With DFT (r2SCAN), we obtain for an O atom (neighbours Ga at 1.91 Å (which has 5 O), Zn at 2.01 Å (4 O), In at 2.17 Å (5 O), In at 2.21 Å (5 O); 2.6 Å from the defect) at an O vacancy (charge +2; the missing O was bonded to 2 In, 1 Ga and 1 Zn; nearest metals In at 2.3 Å, Zn at 2.4 Å, In at 2.5 Å, Ga at 2.8 Å and Zn at 3.3 Å) in glassy InGaZnO4 (remark: not checked against measurements; a learned potential made the glass; without the cell's charged background, about 0.2 eV higher per unit of positive charge; with the core hole its sign may differ) an O 1s BE shift (initial state only) vs. mean O BE of the defect-free film of 1.03 eV and an O 1s binding energy shift without final-state effects, relative to the same atom in the absence of the defect of 0.68 eV.